Calculated properties

DFT-HSE06 predicts that tetragonal La2MnRh4Sb3 (P-4m2, tetragonal) has a theoretical energy band gap of 0.00 eV. DFT-r2SCAN predicts that hexagonal strontium dodecaaluminate (SrAl12O19) (P63mc, hexagonal) has a B/G of 1.64, a longitudinal acoustic velocity of 9.65 km s⁻¹, a v_t of 5.60 km s⁻¹, a Debye velocity of 6.21 km s⁻¹, a T_Debye of 881 K and a minimum lattice thermal conductivity κ_min of 2.6 W/(m·K). r2SCAN+rVV10 gives triclinic GaTeSe2 (P1, triclinic) an average volume of gallium atoms by Bader partitioning of 14.6 Å³, an average volume of tellurium atoms by Bader partitioning of 39.1 Å³ and an average volume of selenium atoms by Bader partitioning of 32.3 Å³. DFT-r2SCAN gives Ag2V2O7 (Fdd2) a magnetic moment of 0.00 μ_B/atom. r2SCAN+rVV10 predicts that C15H17N3O5 (P21) has a formation energy of -0.20 eV/atom. DFT-r2SCAN gives tetragonal ThCd2Pb (P4/mmm, tetragonal) an average net Bader charge per Th atom of 1.47 e, an average net Bader charge per Cd atom of -0.35 e and an average net Bader charge per Pb atom of -0.77 e. DFT-r2SCAN predicts that orthorhombic AuCrSnSe3 (Cmcm, orthorhombic) has an Au 5d electron count per atom (filled states) of 9.6, an Au 5d-band center vs. E_F (occupied states) of -4.24 eV, a Cr 3d electron count per atom (filled states) of 4.7, a Cr 3d-band center vs. E_F (occupied states) of -2.39 eV, a Sn 5s electron count per atom (filled states) of 1.8 and a Sn 5s-band center vs. E_F (occupied states) of -6.27 eV. DFT-r2SCAN predicts that hexagonal Ti3Rh2Au3 (P-62m, hexagonal) has a real part of the dielectric function at 633 nm of 3.0 and an ε_2 at 633 nm of 21. r2SCAN+U predicts that rhombohedral In3VO6 (R-3, rhombohedral) has a T_C of 3.3 K, a mean-field estimate of the ordering temperature of 4.5 K, a paramagnetic Curie temperature θ_p of 3.6 K, a spin wave (SW) bandwidth W_SW of 2.7 meV, a quadratic spin-wave dispersion coefficient of 5.2 meV Å² and a micromagnetic exchange constant of 0.03 pJ/m. r2SCAN+rVV10 predicts that TlAgZrTe3 (P21/m) has a shortest Ag–Te bond length of 2.77 Å, a shortest Zr–Te bond length of 2.84 Å and a shortest Tl–Te bond length of 3.41 Å. DFT-r2SCAN predicts that TlPdGaF6 (P312) has a shortest Ga–F bond length of 1.90 Å, a shortest Pd–F bond length of 2.18 Å and a shortest Tl–F bond length of 2.78 Å. DFT-r2SCAN predicts that triclinic CrCo3Ni (P-1, triclinic) has a magnetic moment of 0.51 μ_B/atom.